When tetragonal RbKS (space group P42/mmc, No. 131) is calculated with r²SCAN, the density is 2.364 g/cc, the nearest-neighbor distance averaged over all atoms is 3.294 Å, the a is 5.380 Å, the cell parameter along the c axis is 7.602 Å and the mean bond length between the S site and its 8 nearest neighbours is 3.294 Å.
When orthorhombic Pt4AgTiCu4 (space group Pmmm, No. 47) (biaxially strained by -1.5% in the (100) plane) is calculated with CHGNet 0.3.0 (machine-learned potential), the strain energy Es is 3.390 meV per atom and the average in-plane stress (tensile positive) is -2.356 GPa.
When AlB2-type scandium diboride is calculated with GGA-PBEsol, the density of states N(E) averaged over approximately EF ± 0.4 eV is 0.295 states/eV per atom, the free-carrier plasma energy averaged over all directions is 5.684 eV, the free-carrier plasma energy in the ab plane is 5.814 eV, the Drude plasma energy ħω_p along the c axis is 5.413 eV, the bulk resistivity × MFP, directional mean is 9.611 10⁻¹⁶ Ω m² and the ρλ perpendicular to the c-axis is 9.089 10⁻¹⁶ Ω m².
We ran r²SCAN on Y4Te3S4 (space group C2/m) (+1.2% shear strain between [100] and [010]) and found that its nearest-neighbor distance averaged over all atoms is 2.750 Å, its shortest S–neighbor distance in the first coordination shell is 2.680 Å and its d_max from S to its first coordination shell is 2.760 Å.
When tetragonal ordered BaHf0.5Zr0.5N2 (space group I-4, No. 82) is calculated with r²SCAN, the directionally averaged hole effective mass (harmonic mean) is 0.844 m0, the frequency of the highest optical mode at Γ in the computed cell is 801.2 1/cm and the excess enthalpy over a mechanical mixture of I-42d BaZrN2 and I-42d BaHfN2 is 0.543 meV per atom.
When Mo2GeSi3 (space group P4/nmm) is calculated with HSE06, the density of states N(E) averaged over approximately EF ± 0.4 eV is 0.063 states/eV per atom.
When Sc3HfAl2C2 (space group P3m1) is calculated with SevenNet-l3i5 (machine-learned potential) (remark: without LO-TO splitting), the highest Γ-point phonon frequency is 567 1/cm.
We ran HSE06 on Y2SeH4 (space group R-3m) and found that its theoretical lowest direct band-gap energy E_dir is 2.228 eV, its directionally averaged hole effective mass (harmonic mean) is 0.151 m0, its Hill-averaged shear modulus GH is 63.09 GPa, its E_VRH is 152.2 GPa, its elastic tensor component C11 is 191.0 GPa and its elastic tensor component C12 is 46.61 GPa.